DFT results

[r²SCAN] Al self-diffusion along the Σ11 (113)[1-10] symmetric tilt grain boundary in fcc Al (remark: this method missed its lab check): aluminum vacancy migration barrier in the [1-10] direction = 0.25 eV, aluminum vacancy migration barrier in the [33-2] direction = 0.72 eV, activation energy for Al self-interstitial migration along [33-2] = 0.53 eV